Computed values

AlSbO4 [Cmmm] was studied in GGA-PBEsol, where its ΔHf equals -2.22 eV per atom.
Within PET-OMat-S (machine-learned potential), Hf4N [Cmmm] is found to have a ΔHf of -0.73 eV per atom.
Within rVV10, ordered Sn0.875Ge0.125AsSe [P2] is found to have a ΔHf of -0.17 eV per atom.
Within RPA@r2SCAN, tetradymite (Bi2Te2S) is found to have a ΔHf of -0.35 eV per atom.
ordered BaSe1.5S0.5 [P1] was studied in optB88-vdW, where its ΔHf equals -1.53 eV per atom.
Within r²SCAN, ordered Cs0.25Li0.75Cl [Cmmm] is found to have a ΔHf of -1.92 eV per atom.
Within WC, ordered Cd0.125Hg0.5Zn0.375Te [P3m1] (remark: doubtful: it includes the strain energy of another functional's geometry) is found to have a ΔHf of -0.22 eV per atom.
Within LAK, VMnGa [I4mm] is found to have a ΔHf of 0.06 eV per atom.
Ta8Co3Si [P422] was studied in HSE06, where its ΔHf equals -0.21 eV per atom.
KIrF6 [R-3m] was studied in GGA-PBEsol, where its ΔHf equals -1.93 eV per atom.
Within HSE06, TaZr3C2N2 [Cmmm] is found to have a ΔHf of -1.38 eV per atom.
Within GGA-PBEsol, SrGeF [R-3m] is found to have a ΔHf of -2.21 eV per atom.